Computed values

Task: estimate the r²SCAN+D3(BJ) result for Hf2TaSe4Te2 (P3m1) (-0.5% uniaxial strain along [1-100]).
Answer: average DOS within approximately ±0.2 eV of the Fermi level 0.348 states/eV per atom, energy difference ΔE with respect to the unstrained lattice 0.196 meV per atom and uniaxial stress σ (positive in tension) -0.499 GPa

Q: What does LDA (VWN) give for tetragonal Au₄AgMg₂ (I4/mmm, tetragonal)?
A: The average DOS within approximately ±0.2 eV of the Fermi level is 0.336 states/eV per atom.

Task: estimate the TPSS result for trigonal GeSi₂C₂Sn (P3m1, trigonal).
Answer: average DOS within approximately ±0.2 eV of the Fermi level 0.142 states/eV per atom

Task: estimate the PBEsol result for hexagonal Zn₂Hf (P6/mmm, hexagonal).
Answer: average DOS within approximately ±0.2 eV of the Fermi level 0.643 states/eV per atom, average v_F 4.501 10⁵ m/s, Drude ħω_p (rms average over x, y and z) 4.661 eV, ħω_p,ab 4.424 eV, c-axis Drude plasma frequency 5.101 eV and (ρλ)_avg over directions 10.14 10⁻¹⁶ Ω m²

Task: estimate the HSE06 result for tetragonal AuSiP₂ (P-4m2, tetragonal).
Answer: average DOS within approximately ±0.2 eV of the Fermi level 0.339 states/eV per atom and average v_F 4.861 10⁵ m/s

Q: What does PBEsol give for tetragonal IrRuSrAs₂ (I-4m2, tetragonal)?
A: The average DOS within approximately ±0.2 eV of the Fermi level is 0.388 states/eV per atom, the shear modulus (VRH average) is 38.90 GPa, the polycrystalline Young's modulus (Hill) is 102.4 GPa, the stiffness matrix element C11 is 202.8 GPa, the stiffness matrix element C12 is 83.83 GPa and the stiffness matrix element C13 is 58.79 GPa.

Task: estimate the LDA result for rhombohedral InGaAs₂ (R-3m, rhombohedral).
Answer: average DOS within approximately ±0.2 eV of the Fermi level 0.525 states/eV per atom and average v_F 8.250 10⁵ m/s

Q: What does MS-PBEl give for orthorhombic Au₂Nb₃Ta (Amm2, orthorhombic)?
A: The average DOS within approximately ±0.2 eV of the Fermi level is 0.622 states/eV per atom.

Q: What does PBEsol give for orthorhombic Ti₃TaC₂Si₂ (Pmm2, orthorhombic)?
A: The average DOS within approximately ±0.2 eV of the Fermi level is 0.592 states/eV per atom, the shear modulus (VRH average) is 45.54 GPa, the polycrystalline Young's modulus (Hill) is 125.0 GPa, the Poisson's ratio from the Hill-averaged bulk and shear moduli is 0.373, the polycrystalline longitudinal sound velocity is 6.008 km s⁻¹ and the transverse sound velocity v_t of the polycrystalline aggregate is 2.704 km s⁻¹.

Task: estimate the AM05 result for tetragonal Mo₄VNb₃ (P4/mmm, tetragonal).
Answer: average DOS within approximately ±0.2 eV of the Fermi level 0.627 states/eV per atom

Q: What does r²SCAN+SOC give for tetragonal Sn₂WNb₅ (P-4m2, tetragonal)?
A: The average DOS within approximately ±0.2 eV of the Fermi level is 0.985 states/eV per atom.

Q: What does WC give for Heusler InCu₂Sc (+2% biaxial strain in the (001) plane)?
A: The average DOS within approximately ±0.2 eV of the Fermi level is 0.383 states/eV per atom and the average v_F is 5.830 10⁵ m/s.

Q: What does PBEsol give for tetragonal PtCaAsN (P4/nmm, tetragonal)?
A: The average DOS within approximately ±0.2 eV of the Fermi level is 0.430 states/eV per atom.

Task: estimate the LDA result for orthorhombic Co₃Ta (Pmmn, orthorhombic).
Answer: average DOS within approximately ±0.2 eV of the Fermi level 1.264 states/eV per atom, spin polarisation near the Fermi level -52.03 % and max. atomic spin moment m_s 0.902 Bohr magnetons

Q: What does HSE06 give for rhombohedral Pb₂Si₃ (R-3m, rhombohedral)?
A: The average DOS within approximately ±0.2 eV of the Fermi level is 0.028 states/eV per atom.

Q: What does PBEsol give for tetragonal Cu₃Ru₂ (I4/mmm, tetragonal)?
A: The average DOS within approximately ±0.2 eV of the Fermi level is 1.014 states/eV per atom, the shear modulus (VRH average) is 62.14 GPa, the polycrystalline Young's modulus (Hill) is 170.8 GPa, the stiffness matrix element C11 is 283.4 GPa, the stiffness matrix element C12 is 235.7 GPa and the stiffness matrix element C13 is 190.1 GPa.

Task: estimate the TM result for tetragonal ZnCu₅Se (P4/mmm, tetragonal).
Answer: average DOS within approximately ±0.2 eV of the Fermi level 0.364 states/eV per atom

Q: What does r²SCAN+rVV10 give for orthorhombic OsOI₂ (Immm, orthorhombic)?
A: The average DOS within approximately ±0.2 eV of the Fermi level is 0.369 states/eV per atom and the average v_F is 5.860 10⁵ m/s.

Q: What does PBEsol give for orthorhombic AlWO₄ (Cmmm, orthorhombic)?
A: The average DOS within approximately ±0.2 eV of the Fermi level is 0.218 states/eV per atom.

Q: What does TPSS give for trigonal AlGaAsN (P3m1, trigonal)?
A: The average DOS within approximately ±0.2 eV of the Fermi level is 0.132 states/eV per atom.

Q: What does PBEsol give for NiCoAl (Cmcm)?
A: The average DOS within approximately ±0.2 eV of the Fermi level is 0.822 states/eV per atom, the spin polarisation near the Fermi level is -59.51 %, the shear modulus (VRH average) is 61.91 GPa, the polycrystalline Young's modulus (Hill) is 167.5 GPa, the max. atomic spin moment m_s is 1.471 Bohr magnetons and the Poisson's ratio from the Hill-averaged bulk and shear moduli is 0.353.

Task: estimate the SCAN result for Ni2GaZn (P63/mmc).
Answer: average DOS within approximately ±0.2 eV of the Fermi level 0.539 states/eV per atom

Task: estimate the BEEF-vdW result for orthorhombic MoTi₅ (Cmmm, orthorhombic).
Answer: average DOS within approximately ±0.2 eV of the Fermi level 1.518 states/eV per atom

Task: estimate the WC result for trigonal Cd₂NaCsSb₂ (P-3m1, trigonal).
Answer: average DOS within approximately ±0.2 eV of the Fermi level 0.078 states/eV per atom

Task: estimate the LDA result for rhombohedral La₂AsTe (R-3m, rhombohedral) (+1% biaxial strain in the (11-20) plane, other dimensions held).
Answer: average DOS within approximately ±0.2 eV of the Fermi level 0.393 states/eV per atom, average v_F 6.183 10⁵ m/s, energy difference ΔE with respect to the unstrained lattice 3.098 meV per atom and ⟨σ_∥⟩ (tension positive) 1.595 GPa

Q: What does LAK give for tetragonal LuCaS₂ (P4/mmm, tetragonal) (on the lattice of CaLaS2)?
A: The average DOS within approximately ±0.2 eV of the Fermi level is 0.344 states/eV per atom and the average v_F is 6.801 10⁵ m/s.

Experimentally, unstrained MnPd (P4/mmm) has an ordered moment of 4.4 μB (for Mn, neutron diffraction).
Q: What does r2SCAN give for B2 MnPd (Pm-3m) (-1.2% biaxial strain in the (001) plane) (remark: not the ground state)?
A: The average DOS within approximately ±0.2 eV of the Fermi level is 0.452 states/eV per atom, the spin polarisation near the Fermi level is -38.01 %, the max. atomic spin moment m_s is 4.256 Bohr magnetons and the ⟨σ_∥⟩ (tension positive) is 1.589 GPa.

Task: estimate the r²SCAN+SOC result for Li2PtAl (F-43m).
Answer: average DOS within approximately ±0.2 eV of the Fermi level 0.315 states/eV per atom and average v_F 8.856 10⁵ m/s

Task: estimate the WC result for monoclinic Nb₄Al (C2/m, monoclinic).
Answer: average DOS within approximately ±0.2 eV of the Fermi level 1.044 states/eV per atom

Q: What does LAK give for tetragonal Ir₂TaZr₅ (P-4m2, tetragonal) (on the lattice of Ti5TaIr2)?
A: The average DOS within approximately ±0.2 eV of the Fermi level is 0.843 states/eV per atom.

Q: What does HSE12s+SOC give for hexagonal Ga₃RhIr₂Mg₃ (P-62m, hexagonal)?
A: The average DOS within approximately ±0.2 eV of the Fermi level is 0.303 states/eV per atom.

Task: estimate the r2SCAN result for orthorhombic Ge₂Sn (Imm2, orthorhombic).
Answer: average DOS within approximately ±0.2 eV of the Fermi level 0.018 states/eV per atom